Simulation summary

Hf3B2N2 (P63/mmc), partner: Cu(111), face: (0 0 1) by r²SCAN+rVV10 => DFT (r2SCAN+rVV10) work of adhesion to the copper (111) surface 4.33 J m⁻², ratio of work of adhesion to work of cohesion for the interface with Cu(111) (DFT, r2SCAN+rVV10) 1.16
Ti₃Si₂ (P4/mbm), partner: Cu(111), face: (0 0 1) by r²SCAN+rVV10 => DFT (r2SCAN+rVV10) work of adhesion to the copper (111) surface 3.61 J m⁻²
Hf₃CN (R3m), partner: Cu(111) by r²SCAN+rVV10 => DFT (r2SCAN+rVV10) work of adhesion to the copper (111) surface 4.43 J m⁻², ratio of work of adhesion to work of cohesion for the interface with Cu(111) (DFT, r2SCAN+rVV10) 1.19
LiTa₆C₆F₂ (P4̄m2), partner: Cu(111) by r²SCAN+rVV10 => DFT (r2SCAN+rVV10) work of adhesion to the copper (111) surface 0.45 J m⁻², ratio of work of adhesion to work of cohesion for the interface with Cu(111) (DFT, r2SCAN+rVV10) 0.12, r2SCAN+rVV10 interfacial energy with Cu(111) 2.16 J m⁻²
Ti₂Ge (I4/mcm), partner: Cu(111) by r²SCAN+rVV10 => DFT (r2SCAN+rVV10) work of adhesion to the copper (111) surface 3.09 J m⁻², ratio of work of adhesion to work of cohesion for the interface with Cu(111) (DFT, r2SCAN+rVV10) 0.83, r2SCAN+rVV10 interfacial energy with Cu(111) 0.97 J m⁻²
Pr₃Ir₇Ga₂ (R3̄m), partner: Cu(111) by r²SCAN+rVV10 => DFT (r2SCAN+rVV10) work of adhesion to the copper (111) surface 1.95 J m⁻², ratio of work of adhesion to work of cohesion for the interface with Cu(111) (DFT, r2SCAN+rVV10) 0.52, r2SCAN+rVV10 interfacial energy with Cu(111) 2.08 J m⁻²